r²SCAN predicts that Sr5NbN4F2 (Amm2) has an electrons per atom (filled shells, Nb 4d) of 3.1, a band centre from the valence band top (filled shells, Nb 4d) of -3.99 eV, an electrons per atom (filled shells, N 2p) of 4.5, a band centre from the valence band top (filled shells, N 2p) of -3.00 eV, an electrons per atom (filled shells, F 2p) of 5.8 and a band centre from the valence band top (filled shells, F 2p) of -7.66 eV.
r2SCAN+SOC predicts that La2MnNi2 (Immm) has a magnetic anisotropy constant of 0.38 MJ/m³ and a magnetic anisotropy energy of 0.25 meV per magnetic atom.
r2SCAN with HSE06 band edges gives the point defect Ti_{Nb} in wolframite-type ScNbO4 (under the most favorable growth conditions for the defect) (remark: further charges may be stable) a formation energy with Fermi level in mid gap of 0.31 eV.
r²SCAN gives the 197Au Mössbauer spectrum of AgAu6 (R-3) a quadrupole splitting (Au) of 0.35 mm/s, a field gradient Vzz (Au) of 3.24 ×10²¹ V/m² and a field gradient's asymmetry (Au) of 0.26.